Formula; Space group; Method; Remark; Result
orthorhombic Y₂S₂Se; Immm; AM05; doubtful; hole mass (harmonic mean over directions) 0.672 m_e
monoclinic Cu₂Ga₂SeS₃; C2; PBEsol; -; "hole mass (harmonic mean over directions) 0.277 m_e; shear modulus (Hill average) 36.18 GPa; Young's modulus (Hill average) 94.79 GPa; highest zone-centre vibration of the computed cell 345.7 cm⁻¹; energy of mixing from CuGaSe2 and CuGaS2 in the I-42d structure 4.484 meV/atom; Poisson's ratio (Hill average) 0.310"
hexagonal LiICl₂; P6₃/mmc; WC; -; hole mass (harmonic mean over directions) 0.910 m_e
rhombohedral TiSiC₂; R3m; PBEsol; -; "hole mass (harmonic mean over directions) 1.370 m_e; shear modulus (Hill average) 64.45 GPa; Young's modulus (Hill average) 173.6 GPa; elastic constant C11 348.7 GPa; elastic constant C12 112.8 GPa"